Relaxed structures from a DFT study of Mo on Sb's site in BiSbTe3 (P2/m)

They can include metastable forms and reference structures, such as a clean host or a free molecule. Learned potentials proposed many of the starting structures, and made any amorphous part.

A periodic cell (Bi10MoSb9Te30, charge +2, net moment 1 μB), relaxed in HSE06:
50
Lattice="-7.5259 8.6777 0.0044 5.0161 4.3389 10.3884 2.5098 8.6777 -10.3928" pbc="T T T"
Te -5.009 17.333 -10.377
Sb 1.283 10.864 -8.376
Bi -2.523 13.015 -8.433
Te 0.091 8.7 -6.684
Te 0.12 13.054 -6.743
Te -3.837 15.198 -6.653
Te 3.713 10.847 -6.644
Te -1.18 6.497 -3.757
Te -5.126 13.021 -3.657
Te -1.185 15.201 -3.721
Te 2.299 8.871 -3.491
Te -1.002 10.855 -3.536
Te 2.344 12.834 -3.471
Bi -2.502 8.669 -2.077
Bi 5.041 12.978 -2.056
Sb 1.204 6.486 -1.999
Sb -6.287 10.803 -2.024
Bi -2.494 13.015 -2.043
Sb 1.248 15.156 -1.982
Bi -2.526 17.359 -2.043
Mo 1.249 10.842 -1.833
Te 0.105 8.849 -0.189
Te 3.566 10.855 -0.154
Te 0.123 12.851 -0.165
Te 0.01 4.352 -0.047
Te -3.758 6.508 -0.02
Te 3.747 6.505 -0.008
Te -3.755 10.833 -0.024
Te 3.767 15.197 0.004
Te 0.024 17.337 -0.034
Bi 2.494 4.354 1.999
Sb -1.231 6.49 2.04
Bi -5.031 8.711 1.994
Bi 2.508 8.69 1.987
Sb -1.224 10.853 1.962
Bi 2.497 13.012 2.023
Sb -1.256 15.224 2.02
Sb 6.336 10.907 2.086
Te -2.383 8.701 3.627
Te -2.391 12.969 3.631
Te 1.226 6.516 3.71
Te 5.105 8.617 3.67
Te 1.192 10.827 3.714
Te 1.176 15.185 3.692
Te 3.808 6.486 6.625
Te -0.101 8.658 6.725
Te -3.71 10.839 6.653
Te -0.087 13.021 6.684
Bi 2.51 8.649 8.339
Sb -1.252 10.821 8.393

A periodic cell (Bi10MoSb9Te30, charge +1, net moment 2 μB), relaxed in HSE06:
50
Lattice="-7.5259 8.6777 0.0044 5.0161 4.3389 10.3884 2.5098 8.6777 -10.3928" pbc="T T T"
Sb 1.289 10.884 -8.413
Bi -2.539 13.015 -8.442
Te 0.109 13.047 -6.755
Te 0.086 8.698 -6.691
Te 3.706 10.851 -6.651
Te -3.843 15.192 -6.657
Te -1.19 6.499 -3.764
Te -5.104 13.038 -3.67
Te -1.177 15.184 -3.728
Te 2.311 8.838 -3.498
Te -1.01 10.848 -3.528
Te 2.349 12.848 -3.476
Bi -2.496 8.662 -2.061
Bi 5.04 12.982 -2.056
Sb 1.219 6.508 -2.01
Sb -6.275 10.826 -2.017
Bi -2.483 13.01 -2.038
Sb 1.252 15.151 -1.992
Bi -2.52 17.348 -2.044
Mo 1.252 10.843 -1.829
Te 0.096 8.832 -0.158
Te 3.582 10.852 -0.155
Te 0.11 12.854 -0.137
Te 0.001 4.318 -0.017
Te -3.763 6.509 -0.018
Te 3.74 6.501 -0.007
Te -7.516 8.667 0.007
Te -3.755 10.832 -0.01
Te 3.768 15.197 0.003
Te 0.005 17.349 -0.008
Sb -1.22 10.85 1.95
Bi 2.501 4.352 2.01
Sb -1.244 6.498 2.038
Bi -5.034 8.709 2.007
Bi 2.501 8.686 1.981
Bi 2.505 13.014 2.024
Sb -1.256 15.22 2.002
Sb 6.332 10.908 2.071
Te -2.402 8.674 3.638
Te -2.396 12.983 3.629
Te 1.22 6.52 3.706
Te 5.117 8.626 3.654
Te 1.203 10.835 3.714
Te 1.18 15.183 3.678
Te 3.812 6.499 6.638
Te -0.095 8.665 6.721
Te -3.719 10.836 6.653
Te -0.086 13.022 6.697
Bi 2.523 8.653 8.345
Sb -1.257 10.821 8.396

A periodic cell (Bi10MoSb9Te30, net moment 3 μB), relaxed in HSE06:
50
Lattice="-7.5259 8.6777 0.0044 5.0161 4.3389 10.3884 2.5098 8.6777 -10.3928" pbc="T T T"
Sb 1.295 10.876 -8.452
Bi -2.542 13.024 -8.451
Te 0.108 13.043 -6.785
Te 0.082 8.685 -6.73
Te 3.715 10.859 -6.682
Te -3.849 15.198 -6.678
Te -1.183 6.509 -3.746
Te -5.09 13.028 -3.668
Te -1.2 15.168 -3.728
Te 2.32 8.835 -3.493
Te -0.997 10.843 -3.515
Te 2.334 12.846 -3.466
Bi -2.495 8.671 -2.052
Bi 5.022 12.988 -2.05
Sb 1.258 6.53 -2.013
Sb -6.275 10.836 -2.018
Bi -2.474 12.999 -2.021
Sb 1.255 15.139 -2.003
Bi -2.532 17.334 -2.038
Mo 1.25 10.839 -1.78
Te 0.084 8.826 -0.129
Te 3.597 10.85 -0.126
Te 0.098 12.852 -0.118
Te -0.006 4.318 -0.011
Te -3.765 6.505 -0.015
Te 3.754 6.512 0
Te -3.766 10.832 -0.012
Te 3.764 15.191 -0.007
Te 0 17.364 -0.004
Te 0.004 21.682 0.002
Bi 2.501 4.356 1.997
Sb -1.25 6.491 2.014
Bi -5.017 8.709 1.999
Bi 2.498 8.68 1.992
Sb -1.217 10.854 1.954
Sb 6.333 10.896 2.015
Bi 2.513 13.024 2.013
Sb -1.248 15.226 2.027
Te -2.407 8.652 3.642
Te -2.407 13.005 3.639
Te 1.204 6.507 3.706
Te 5.118 8.639 3.65
Te 1.202 10.846 3.705
Te 1.199 15.194 3.69
Te 3.804 6.494 6.641
Te -0.092 8.664 6.721
Te -3.725 10.829 6.662
Te -0.088 13.027 6.704
Bi 2.531 8.664 8.348
Sb -1.264 10.813 8.399

A periodic cell (Bi10MoSb9Te30, charge +3), relaxed in HSE06 with forces of up to 0.12 eV/Å left:
50
Lattice="-7.5259 8.6777 0.0044 5.0161 4.3389 10.3884 2.5098 8.6777 -10.3928" pbc="T T T"
Sb 1.274 10.856 -8.384
Bi -2.518 12.981 -8.395
Te 0.111 8.725 -6.687
Te 3.7 10.847 -6.652
Te 0.115 13.04 -6.719
Te -3.849 15.183 -6.671
Te -1.199 6.498 -3.767
Te -1.182 15.193 -3.694
Te -5.112 13.047 -3.608
Te -0.953 10.874 -3.464
Te 2.321 8.914 -3.437
Te 2.356 12.787 -3.444
Sb 1.14 6.472 -1.995
Bi -2.571 8.584 -1.993
Sb -6.285 10.811 -2.016
Mo 1.162 10.801 -1.958
Bi 5.078 12.986 -2.033
Sb 1.263 15.142 -2.006
Bi -2.461 17.39 -2.007
Bi -2.537 13.122 -1.916
Te 0.132 8.893 -0.244
Te 3.487 10.846 -0.232
Te 0.182 12.806 -0.2
Te 0.023 4.375 -0.071
Te -3.752 6.53 -0.056
Te 3.748 6.499 -0.035
Te -3.751 10.831 -0.008
Te 3.771 15.203 -0.005
Te 0.037 17.358 -0.05
Te 0.011 21.668 0
Sb -1.234 10.856 1.947
Bi 2.489 4.343 2.003
Bi -5.029 8.713 2.01
Bi 2.488 8.741 2.023
Sb 6.346 10.899 2.049
Bi 2.502 13.008 2.041
Sb -1.271 15.199 1.966
Sb -1.231 6.488 2.068
Te 5.112 8.6 3.623
Te -2.383 8.706 3.628
Te -2.376 12.976 3.61
Te 1.233 6.528 3.71
Te 1.2 10.834 3.739
Te 1.173 15.189 3.674
Te 3.82 6.473 6.623
Te -0.103 8.645 6.704
Te -3.7 10.847 6.655
Te -0.063 13.024 6.701
Bi 2.497 8.619 8.325
Sb -1.257 10.807 8.375

A periodic cell (Bi10MoSb9Te30, charge +3), relaxed in HSE06:
50
Lattice="-7.5259 8.6777 0.0044 5.0161 4.3389 10.3884 2.5098 8.6777 -10.3928" pbc="T T T"
Te -5.015 17.327 -10.352
Sb 1.272 10.852 -8.375
Bi -2.512 13.012 -8.407
Te 0.099 8.729 -6.697
Te 0.108 13.043 -6.723
Te -3.849 15.188 -6.658
Te 3.72 10.843 -6.644
Te -1.191 6.506 -3.775
Te -1.171 15.175 -3.721
Te -5.126 13.021 -3.635
Te 2.337 8.883 -3.479
Te -0.967 10.865 -3.498
Te 2.356 12.845 -3.496
Bi 5.033 12.977 -2.065
Sb 1.158 6.482 -2.016
Bi -2.53 8.666 -2.042
Sb -6.311 10.796 -2.048
Bi -2.514 13.065 -1.957
Sb 1.281 15.111 -2.045
Bi -2.496 17.362 -2.036
Mo 1.219 10.806 -1.85
Te 0.106 8.845 -0.203
Te 3.546 10.834 -0.179
Te 0.145 12.833 -0.158
Te 0.028 4.387 -0.064
Te -3.752 6.508 -0.034
Te -3.75 10.83 0.002
Te -3.762 15.18 -0.022
Te 3.79 15.2 0.008
Te 0.027 17.402 0.005
Sb -1.234 10.858 1.941
Bi 2.469 4.347 2.007
Bi -5.057 8.702 2.01
Bi 2.483 8.708 2.03
Sb 6.368 10.869 2.013
Bi 2.503 13.023 2.041
Sb -1.261 15.229 2.006
Sb -1.254 6.493 2.07
Te -2.389 8.722 3.632
Te -2.377 12.979 3.609
Te 1.213 6.513 3.718
Te 5.096 8.606 3.656
Te 1.204 10.837 3.726
Te 1.177 15.181 3.693
Te 3.808 6.472 6.616
Te -3.702 10.842 6.639
Te -0.094 8.657 6.704
Te -0.073 13.029 6.673
Bi 2.499 8.648 8.336
Sb -1.25 10.804 8.387

A periodic cell (Bi10MoSb9Te30, charge -1), relaxed in HSE06 with forces of up to 0.10 eV/Å left:
50
Lattice="-7.5259 8.6777 0.0044 5.0161 4.3389 10.3884 2.5098 8.6777 -10.3928" pbc="T T T"
Sb 1.298 10.924 -8.425
Bi -2.574 13.035 -8.448
Te 0.117 13.049 -6.752
Te 0.068 8.654 -6.678
Te -3.886 15.195 -6.665
Te 3.731 10.871 -6.637
Te -1.204 6.51 -3.746
Te -1.192 15.186 -3.711
Te -5.09 13.055 -3.645
Te 2.289 8.88 -3.433
Te -0.986 10.859 -3.443
Te 2.308 12.81 -3.397
Sb 1.261 6.507 -2.051
Bi 5.028 12.993 -2.056
Bi -2.506 8.667 -2.046
Sb -6.274 10.831 -1.95
Bi -2.458 13.018 -1.98
Sb 1.281 15.166 -2.018
Bi -2.53 17.347 -2.029
Mo 1.265 10.835 -1.839
Te 0.102 8.888 -0.115
Te 3.557 10.849 -0.121
Te 0.102 12.808 -0.114
Te -0.006 4.267 0.027
Te -3.781 6.499 0.018
Te 3.727 6.522 0.014
Te -7.505 8.673 0.018
Te -3.779 10.83 0.008
Te 3.774 15.19 0.027
Te -0.014 17.375 0.033
Sb -1.182 10.851 1.894
Bi 2.533 4.366 2.046
Bi -5.034 8.708 2.032
Bi 2.503 8.697 1.981
Sb 6.278 10.867 2.034
Sb -1.254 15.194 2.021
Sb -1.238 6.52 2.076
Bi 2.534 13.019 2.05
Te 1.215 6.51 3.738
Te -2.407 8.618 3.668
Te 5.139 8.616 3.664
Te 1.175 10.854 3.701
Te -2.402 13.041 3.671
Te 1.172 15.192 3.7
Te 3.801 6.495 6.664
Te -3.726 10.826 6.67
Te -0.091 13.013 6.735
Te -0.087 8.655 6.75
Bi 2.548 8.662 8.398
Sb -1.253 10.817 8.453

A periodic cell (Bi10MoSb9Te30, charge -3), relaxed in HSE06:
50
Lattice="-7.5259 8.6777 0.0044 5.0161 4.3389 10.3884 2.5098 8.6777 -10.3928" pbc="T T T"
Sb 1.267 10.95 -8.483
Bi -2.604 13.019 -8.463
Te 0.087 13.017 -6.773
Te 0.067 8.605 -6.697
Te -3.913 15.182 -6.656
Te 3.726 10.87 -6.63
Te -1.183 6.509 -3.709
Te -1.223 15.159 -3.726
Te -5.102 13.046 -3.63
Te 2.286 12.736 -3.478
Te 2.24 9.005 -3.396
Te -0.969 10.892 -3.399
Bi 5.018 13.004 -2.108
Sb 1.346 15.113 -2.108
Bi -2.515 17.306 -2.083
Sb 1.264 6.51 -2.005
Bi -2.489 8.698 -2.023
Bi -2.494 13.037 -1.956
Sb -6.248 10.851 -1.94
Mo 1.262 10.891 -1.863
Te 0.14 8.893 -0.146
Te 3.559 10.831 -0.093
Te 0.057 12.789 -0.068
Te 0.011 4.285 0.041
Te -3.772 6.503 0.034
Te -3.76 10.828 0.026
Te 7.515 13.013 0.004
Te 3.768 15.175 0.021
Te -0.004 17.363 0.016
Te 3.755 6.536 0.06
Sb -1.172 10.883 1.891
Bi 2.512 8.703 1.959
Sb 6.29 10.846 1.994
Bi 2.589 12.981 2.035
Sb -1.199 15.207 1.997
Bi 2.516 4.389 2.091
Sb -1.308 6.536 2.096
Bi -5.082 8.702 2.057
Te 5.154 8.608 3.63
Te -2.345 13.03 3.635
Te 1.188 6.499 3.743
Te -2.48 8.565 3.7
Te 1.198 10.853 3.7
Te 1.235 15.181 3.712
Te 3.8 6.504 6.687
Te -3.722 10.823 6.668
Te -0.081 8.66 6.771
Te -0.081 13.027 6.755
Bi 2.555 8.694 8.425
Sb -1.26 10.848 8.47

A periodic cell (Bi10MoSb9Te30, charge -3, net moment 2 μB), relaxed in HSE06:
50
Lattice="-7.5259 8.6777 0.0044 5.0161 4.3389 10.3884 2.5098 8.6777 -10.3928" pbc="T T T"
Sb 1.327 10.91 -8.496
Bi -2.552 13.024 -8.484
Te 0.104 13.042 -6.814
Te 0.112 8.743 -6.736
Te 3.693 10.835 -6.707
Te -3.874 15.222 -6.692
Te -1.16 6.505 -3.726
Te -1.207 15.213 -3.682
Te -5.043 13.162 -3.64
Te -1.002 10.892 -3.485
Te 2.322 8.905 -3.448
Te 2.292 12.843 -3.44
Sb 1.295 6.537 -1.974
Bi -2.456 8.679 -2.028
Sb -6.231 10.711 -1.962
Bi -2.539 13.034 -1.988
Bi 5.02 12.953 -2.03
Bi -2.552 17.335 -1.998
Sb 1.206 15.081 -1.915
Mo 1.224 10.865 -1.735
Te 0.109 8.823 -0.083
Te 3.577 10.859 -0.093
Te 0.073 12.874 -0.057
Te 0.026 4.349 -0.013
Te -3.744 6.51 -0.019
Te 3.761 6.528 0.039
Te -3.736 10.85 0.013
Te 3.751 15.189 -0.006
Te -0.034 17.348 0.016
Bi 2.526 4.358 2.018
Sb -1.282 6.465 1.957
Bi -5.015 8.7 1.967
Sb -1.296 10.853 2.007
Bi 2.489 13.018 2.02
Bi 2.487 8.692 2.07
Sb 6.326 11.017 2.06
Sb -1.27 15.303 2.058
Te -2.458 8.583 3.633
Te 1.203 6.498 3.721
Te 5.121 8.567 3.692
Te -2.449 12.871 3.666
Te 1.223 15.231 3.678
Te 1.214 10.865 3.756
Te 3.822 6.442 6.674
Te -3.705 10.806 6.703
Te -0.1 8.648 6.765
Te -0.03 13.093 6.76
Bi 2.57 8.635 8.339
Sb -1.27 10.668 8.433
Te -2.509 13.016 10.383

A periodic cell (Bi10MoSb9Te30, charge -1, net moment 2 μB), relaxed in HSE06:
50
Lattice="-7.5259 8.6777 0.0044 5.0161 4.3389 10.3884 2.5098 8.6777 -10.3928" pbc="T T T"
Sb 1.292 10.864 -8.465
Bi -2.536 13.013 -8.469
Te 0.097 13.027 -6.795
Te 0.097 8.683 -6.739
Te 3.701 10.849 -6.696
Te -3.858 15.187 -6.688
Te -1.179 6.51 -3.742
Te -1.201 15.176 -3.712
Te -5.079 13.049 -3.647
Te 2.318 8.835 -3.48
Te -1.003 10.862 -3.504
Te 2.32 12.859 -3.466
Bi 5.016 12.98 -2.066
Sb 1.26 6.525 -2.002
Bi -2.484 8.684 -2.046
Sb -6.27 10.832 -1.993
Bi -2.485 13.014 -1.997
Sb 1.258 15.142 -1.988
Bi -2.53 17.339 -2.04
Mo 1.249 10.846 -1.772
Te 0.084 8.828 -0.112
Te 3.6 10.851 -0.115
Te 0.085 12.864 -0.096
Te 0.002 4.323 -0.019
Te -3.764 6.51 -0.024
Te 3.759 6.516 0
Te -3.766 10.833 -0.009
Te 3.762 15.186 -0.017
Te -0.005 17.365 -0.018
Bi 2.497 4.357 1.995
Sb -1.267 6.484 2.011
Bi -5.029 8.703 1.991
Bi 2.496 8.683 1.992
Sb -1.229 10.853 1.955
Sb 6.339 10.882 2.01
Bi 2.528 13.011 2.005
Sb -1.242 15.217 2.022
Te -2.426 8.638 3.633
Te 5.129 8.64 3.637
Te -2.412 13.003 3.626
Te 1.197 6.502 3.698
Te 1.203 10.847 3.7
Te 1.217 15.194 3.673
Te 3.811 6.489 6.647
Te -0.097 8.661 6.732
Te -3.712 10.832 6.661
Te -0.073 13.04 6.722
Bi 2.534 8.662 8.343
Sb -1.256 10.816 8.415
Te -2.508 13.011 10.37

A periodic cell (Bi10MoSb9Te30, charge -3, net moment 4 μB), relaxed in HSE06:
50
Lattice="-7.5259 8.6777 0.0044 5.0161 4.3389 10.3884 2.5098 8.6777 -10.3928" pbc="T T T"
Sb 1.334 10.929 -8.521
Bi -2.565 13.022 -8.508
Te 0.106 8.75 -6.751
Te 0.1 13.043 -6.829
Te 3.692 10.836 -6.728
Te -3.878 15.227 -6.72
Te -1.161 6.49 -3.745
Te -5.041 13.161 -3.67
Te -1.206 15.219 -3.716
Te 2.327 8.904 -3.476
Te -0.996 10.884 -3.507
Te 2.296 12.842 -3.459
Bi -2.463 8.671 -2.051
Bi 5.027 12.96 -2.055
Sb 1.305 6.518 -2.005
Sb -6.231 10.701 -1.982
Bi -2.528 13.027 -2.014
Sb 1.212 15.085 -1.953
Bi -2.559 17.329 -2.03
Mo 1.227 10.864 -1.761
Te 0.116 8.829 -0.115
Te 3.566 10.861 -0.112
Te 0.079 12.859 -0.084
Te 0.033 4.349 -0.032
Te -3.739 6.506 -0.034
Te 3.768 6.522 0.017
Te -3.738 10.85 -0.018
Te 3.741 15.184 -0.024
Te -0.035 17.34 0.001
Bi 2.543 4.365 2.014
Sb -1.273 6.474 1.967
Bi -5.02 8.706 1.954
Bi 2.495 8.692 2.032
Sb -1.289 10.849 1.95
Sb 6.319 11.033 2.039
Bi 2.489 13.012 2.012
Sb -1.263 15.306 2.043
Te -2.456 8.592 3.611
Te -2.448 12.845 3.649
Te 1.215 6.501 3.708
Te 5.113 8.554 3.675
Te 1.216 10.855 3.724
Te 1.222 15.237 3.663
Te 3.822 6.44 6.656
Te -3.696 10.807 6.685
Te -0.031 13.092 6.732
Te -0.096 8.641 6.754
Bi 2.578 8.633 8.347
Sb -1.275 10.658 8.423
Te -2.507 13.021 10.364

A periodic cell (Bi10MoSb9Te30, charge +2, net moment 1 μB), relaxed in DD-RSH-CAM:
50
Lattice="-7.5259 8.6777 0.0044 5.0161 4.3389 10.3884 2.5098 8.6777 -10.3928" pbc="T T T"
Sb 1.282 10.863 -8.369
Bi -2.521 13.018 -8.416
Te 0.087 8.699 -6.653
Te 0.113 13.046 -6.716
Te 3.714 10.845 -6.606
Te -3.832 15.195 -6.616
Te -1.183 6.496 -3.794
Te -1.186 15.204 -3.757
Te -5.12 13.022 -3.691
Te -1 10.855 -3.568
Te 2.295 8.864 -3.522
Te 2.344 12.842 -3.499
Bi -2.498 8.671 -2.085
Bi -2.492 13.014 -2.055
Bi 5.036 12.98 -2.066
Bi -2.53 17.359 -2.053
Sb 1.206 6.49 -2.006
Sb -6.291 10.808 -2.029
Sb 1.249 15.156 -1.987
Mo 1.251 10.847 -1.844
Te 0.098 8.84 -0.186
Te 3.576 10.86 -0.153
Te 0.119 12.863 -0.161
Te 0.006 4.35 -0.047
Te -3.755 6.507 -0.02
Te 3.748 6.505 -0.008
Te -3.755 10.835 -0.025
Te 3.768 15.197 0.004
Te 0.02 17.338 -0.034
Te 0.006 21.67 0.009
Bi 2.494 4.355 2.012
Sb -1.231 6.487 2.044
Bi -5.031 8.706 2.009
Bi 2.51 8.689 1.995
Sb -1.219 10.848 1.964
Bi 2.5 13.009 2.032
Sb -1.254 15.221 2.023
Sb 6.335 10.903 2.096
Te 1.231 6.517 3.74
Te 5.103 8.617 3.698
Te -2.386 8.693 3.654
Te 1.198 10.825 3.749
Te -2.392 12.97 3.658
Te 1.177 15.185 3.72
Te 3.803 6.488 6.589
Te -3.711 10.84 6.621
Te -0.1 8.66 6.697
Te -0.088 13.026 6.659
Bi 2.511 8.651 8.327
Sb -1.252 10.824 8.388

A periodic cell (Bi10MoSb9Te30, charge +1, net moment 2 μB), relaxed in DD-RSH-CAM:
50
Lattice="-7.5259 8.6777 0.0044 5.0161 4.3389 10.3884 2.5098 8.6777 -10.3928" pbc="T T T"
Te -5.008 17.345 -10.386
Sb 1.288 10.88 -8.405
Bi -2.535 13.017 -8.426
Te 0.084 8.695 -6.66
Te 0.107 13.04 -6.727
Te 3.71 10.851 -6.618
Te -3.836 15.189 -6.62
Te -1.194 6.5 -3.794
Te -1.183 15.183 -3.762
Te -5.097 13.035 -3.707
Te -1.009 10.849 -3.559
Te 2.311 8.84 -3.531
Te 2.35 12.85 -3.502
Bi -2.495 8.663 -2.07
Bi 5.035 12.986 -2.067
Bi -2.522 17.349 -2.054
Sb 1.224 6.51 -2.018
Sb -6.277 10.83 -2.023
Bi -2.483 13.012 -2.049
Sb 1.254 15.153 -1.998
Mo 1.248 10.843 -1.838
Te 0.086 8.824 -0.157
Te 3.588 10.856 -0.156
Te 0.106 12.864 -0.134
Te -0.002 4.32 -0.017
Te -3.76 6.508 -0.019
Te 3.742 6.502 -0.007
Te -3.755 10.834 -0.013
Te 3.769 15.196 0.003
Te 0.002 17.35 -0.006
Bi 2.501 4.352 2.021
Sb -1.242 6.494 2.041
Bi -5.032 8.706 2.021
Bi 2.503 8.688 1.99
Sb -1.221 10.849 1.957
Bi 2.506 13.012 2.031
Sb -1.257 15.217 2.005
Sb 6.334 10.901 2.079
Te 1.226 6.521 3.738
Te 5.113 8.627 3.687
Te -2.404 8.665 3.667
Te 1.207 10.834 3.745
Te -2.399 12.987 3.662
Te 1.179 15.182 3.705
Te 3.807 6.5 6.603
Te -3.721 10.836 6.619
Te -0.089 8.671 6.691
Te -0.085 13.025 6.67
Bi 2.522 8.653 8.334
Sb -1.258 10.822 8.39

A periodic cell (Bi10MoSb9Te30, net moment 3 μB), relaxed in DD-RSH-CAM:
50
Lattice="-7.5259 8.6777 0.0044 5.0161 4.3389 10.3884 2.5098 8.6777 -10.3928" pbc="T T T"
Sb 1.292 10.873 -8.444
Bi -2.537 13.025 -8.432
Te 0.107 13.036 -6.759
Te 0.084 8.686 -6.705
Te 3.716 10.858 -6.651
Te -3.843 15.198 -6.646
Te -1.188 6.51 -3.778
Te -1.205 15.171 -3.76
Te -5.09 13.031 -3.694
Te 2.314 8.84 -3.518
Te -0.994 10.844 -3.539
Te 2.331 12.843 -3.487
Bi -2.497 8.669 -2.063
Bi 5.022 12.99 -2.062
Sb 1.256 6.532 -2.017
Sb -6.277 10.838 -2.024
Bi -2.476 13.002 -2.032
Sb 1.253 15.142 -2.008
Bi -2.532 17.337 -2.049
Mo 1.249 10.839 -1.791
Te 0.079 8.82 -0.128
Te 3.603 10.852 -0.126
Te 0.097 12.861 -0.116
Te -0.005 4.322 -0.015
Te -3.762 6.507 -0.017
Te 3.755 6.511 0
Te -3.765 10.833 -0.014
Te 3.764 15.19 -0.01
Te -0.004 17.36 -0.007
Te 0.005 21.68 -0.001
Bi 2.502 4.354 2.011
Sb -1.246 6.489 2.015
Bi -5.016 8.707 2.015
Bi 2.502 8.681 2.007
Sb -1.217 10.851 1.959
Sb 6.331 10.891 2.021
Bi 2.514 13.023 2.023
Sb -1.247 15.221 2.03
Te 1.209 6.506 3.735
Te 5.118 8.641 3.677
Te -2.403 8.651 3.665
Te 1.207 10.845 3.735
Te -2.406 13 3.664
Te 1.202 15.194 3.717
Te 3.801 6.495 6.608
Te -3.728 10.83 6.631
Te -0.094 8.666 6.695
Te -0.091 13.031 6.68
Bi 2.528 8.663 8.334
Sb -1.266 10.816 8.392

A periodic cell (Bi10MoSb9Te30, charge +3), relaxed in DD-RSH-CAM:
50
Lattice="-7.5259 8.6777 0.0044 5.0161 4.3389 10.3884 2.5098 8.6777 -10.3928" pbc="T T T"
Sb 1.273 10.855 -8.372
Bi -2.513 12.988 -8.375
Te 0.107 8.72 -6.655
Te 0.115 13.032 -6.686
Te 3.704 10.845 -6.618
Te -3.843 15.18 -6.632
Te -1.2 6.501 -3.8
Te -1.185 15.195 -3.727
Te -5.11 13.043 -3.641
Te 2.312 8.915 -3.459
Te -0.952 10.874 -3.485
Te 2.353 12.783 -3.465
Sb 1.148 6.477 -2.004
Bi -2.563 8.596 -2.013
Sb -6.285 10.815 -2.023
Mo 1.172 10.809 -1.961
Bi 5.075 12.991 -2.048
Sb 1.264 15.145 -2.012
Bi -2.468 17.388 -2.024
Bi -2.532 13.109 -1.94
Te 0.126 8.893 -0.247
Te 3.493 10.852 -0.236
Te 0.181 12.813 -0.199
Te 0.017 4.37 -0.068
Te -3.753 6.528 -0.051
Te 0.036 17.356 -0.051
Te 3.744 6.5 -0.033
Te -3.753 10.832 -0.01
Te 3.772 15.2 -0.005
Te 0.01 21.666 -0.002
Bi 2.492 4.344 2.016
Bi -5.031 8.706 2.025
Bi 2.491 8.739 2.028
Sb -1.234 10.853 1.953
Sb -1.272 15.196 1.969
Sb -1.233 6.483 2.071
Sb 6.344 10.894 2.064
Bi 2.504 13.004 2.055
Te 5.109 8.603 3.649
Te -2.38 12.976 3.636
Te 1.239 6.531 3.734
Te -2.384 8.699 3.65
Te 1.169 15.184 3.697
Te 1.201 10.831 3.768
Te 3.816 6.476 6.591
Te -3.702 10.847 6.625
Te -0.102 8.649 6.68
Te -0.065 13.031 6.675
Bi 2.5 8.625 8.313
Sb -1.256 10.813 8.368

A periodic cell (Bi10MoSb9Te30, charge +3, net moment 2 μB), relaxed in DD-RSH-CAM:
50
Lattice="-7.5259 8.6777 0.0044 5.0161 4.3389 10.3884 2.5098 8.6777 -10.3928" pbc="T T T"
Te -5.008 17.335 -10.367
Sb 1.278 10.846 -8.361
Bi -2.526 13.023 -8.405
Te 0.113 13.03 -6.71
Te 0.086 8.702 -6.647
Te 3.708 10.838 -6.588
Te -3.831 15.191 -6.59
Te -1.167 6.514 -3.8
Te -1.173 15.204 -3.786
Te -5.12 13.005 -3.722
Te -0.992 10.857 -3.598
Te 2.306 8.865 -3.535
Te 2.35 12.862 -3.507
Bi -2.479 8.696 -2.085
Sb -6.299 10.789 -2.065
Bi -2.485 12.996 -2.081
Bi 5.031 12.978 -2.068
Bi -2.526 17.341 -2.075
Sb 1.226 6.478 -2.034
Sb 1.263 15.152 -2.02
Mo 1.25 10.848 -1.828
Te 0.105 8.843 -0.199
Te 3.573 10.877 -0.158
Te 0.117 12.867 -0.172
Te 0.011 4.365 -0.045
Te -3.769 6.497 -0.012
Te 3.744 6.511 -0.001
Te -3.747 10.837 -0.022
Te 3.776 15.196 0.005
Te 0.012 17.356 -0.001
Bi 2.484 4.362 2.023
Bi -5.044 8.707 2.03
Bi 2.507 8.68 2.006
Sb -1.235 10.85 1.978
Bi 2.504 13.005 2.043
Sb -1.263 15.233 2.037
Sb -1.247 6.479 2.061
Sb 6.348 10.887 2.103
Te 5.09 8.619 3.722
Te -2.394 8.7 3.67
Te -2.402 12.966 3.672
Te 1.149 15.175 3.735
Te 1.226 6.518 3.752
Te 1.194 10.82 3.756
Te 3.807 6.492 6.579
Te -3.716 10.847 6.6
Te -0.08 13.015 6.649
Te -0.089 8.679 6.686
Bi 2.52 8.669 8.333
Sb -1.25 10.816 8.378

A periodic cell (Bi10MoSb9Te30, charge -1), relaxed in DD-RSH-CAM:
50
Lattice="-7.5259 8.6777 0.0044 5.0161 4.3389 10.3884 2.5098 8.6777 -10.3928" pbc="T T T"
Sb 1.291 10.915 -8.411
Bi -2.564 13.036 -8.423
Te 0.079 8.662 -6.652
Te 0.114 13.044 -6.725
Te 3.727 10.867 -6.603
Te -3.88 15.194 -6.636
Te -1.21 6.513 -3.781
Te -5.091 13.057 -3.669
Te -1.196 15.19 -3.742
Te 2.283 8.888 -3.442
Te -0.977 10.863 -3.448
Te 2.302 12.802 -3.408
Bi -2.51 8.661 -2.057
Bi 5.033 12.995 -2.067
Sb 1.247 6.505 -2.046
Sb -6.273 10.833 -1.96
Bi -2.467 13.028 -1.994
Sb 1.274 15.17 -2.014
Bi -2.521 17.348 -2.037
Mo 1.26 10.836 -1.862
Te 0.1 8.88 -0.126
Te 3.558 10.85 -0.128
Te 0.11 12.815 -0.118
Te -0.002 4.278 0.024
Te -3.778 6.503 0.019
Te 3.728 6.52 0.018
Te -7.507 8.672 0.015
Te -3.773 10.831 0.007
Te 3.773 15.189 0.022
Te -0.016 17.365 0.031
Sb -1.186 10.848 1.904
Bi -5.037 8.706 2.047
Bi 2.51 8.698 1.997
Sb 6.275 10.864 2.037
Sb -1.252 15.184 2.015
Bi 2.529 4.361 2.061
Sb -1.234 6.519 2.073
Bi 2.535 13.019 2.058
Te -2.404 8.627 3.684
Te 5.14 8.615 3.685
Te 1.185 10.853 3.73
Te -2.398 13.024 3.692
Te 1.174 15.19 3.722
Te 1.222 6.51 3.763
Te 3.797 6.497 6.63
Te -3.729 10.827 6.642
Te -0.087 8.661 6.729
Te -0.095 13.018 6.711
Bi 2.543 8.664 8.38
Sb -1.257 10.822 8.443
